## orthorhombic Cs₂SrClI₃ [Immm]
mBJ results
me*: 0.92 m0

## monoclinic C₁₀H₂₂Cl₄Se₂Sn [C2/c], external pressure of 1 GPa
TM results
remark: doubtful
me*: 4.26 m0

## orthorhombic Bi₂O₂S [Pnnm], +0.5% (100) biaxial strain
rSCAN results
me*: 0.22 m0

## trigonal Bi₂SiN₂O₂ [P3̄m1]
HSE06 results
remark: doubtful
me*: 4.10 m0

## trigonal La₃LuSc₂O₉ [P3m1], -2% (0001) biaxial strain
PBEsol results
me*: 1.76 m0

## tetragonal Sr₂LaO₃F [P4/nmm]
optPBE-vdW results
me*: 0.48 m0

## tetragonal CdZnGeSe₄ [I4̄], -1.5% (001) biaxial strain
r2SCAN results
me*: 0.16 m0

## triclinic C₁₂H₁₂N₂Te₂ [P1̄]
r2SCAN+D3(BJ) results
remark: doubtful: the cell may not be fully relaxed
me*: 1.21 m0

## trigonal BaLuO₆I [P312]
PBEsol results
me*: 0.58 m0

## TlH2N [P21/m]
r2SCAN+rVV10 results
me*: 0.33 m0

## cubic SrPtF₆ [Fm3̄m]
r2SCAN results
remark: doubtful
me*: 1.62 m0

## trigonal ZnGa₂S₄ [P3̄m1], keeping the ZnIn₂S₄ lattice
MGGAC results
me*: 0.29 m0

## rhombohedral In₂ZrCl₆ [R3̄]
HLE17 results
me*: 2.64 m0

## KMnCl3 [Pm-3m], -1% biaxial strain in the (111) plane
r2SCAN results
remark: doubtful
me*: 2.97 m0

## H2Ca2O3 [P-3m1], +0.8% uniaxial strain along [11-20]
LDA results
me*: 0.50 m0

## triclinic C₆F₈O₄ [P1̄], under uniaxial strain of +3% in the [100] direction, other dimensions fixed
r2SCAN+D3(BJ) results
remark: doubtful
me*: 5.92 m0

## triclinic C₇H₅NO₅ [P1̄], +0.8% (100) biaxial strain
r2SCAN+rVV10 results
remark: doubtful
me*: 3.46 m0

## orthorhombic Sc₂TiO₅ [Cmcm], +1.6% (001) biaxial strain
PBEsol results
me*: 3.57 m0

## trigonal Pb₂SSe [P3m1]
LDA results
me*: 0.34 m0

## CdZn3Se3Te [Imm2]
r2SCAN results
me*: 0.11 m0

## monoclinic MgHg₂S₃ [Cm]
PBEsol results
remark: doubtful: it relaxed to a cell whose proportions differ from the given one's by over 8%
me*: 0.06 m0

## orthorhombic Cs₃TaO₄ [Imm2]
r2SCAN results
me*: 0.52 m0

## LaY4ScO9 [Cm]
SCAN results
me*: 1.25 m0

## C8H22N2O20 [P-1], at 1.5 GPa
r2SCAN+D3(BJ) results
remark: doubtful: the cell's symmetry or starting geometry may have kept it from a lower structure
me*: 7.90 m0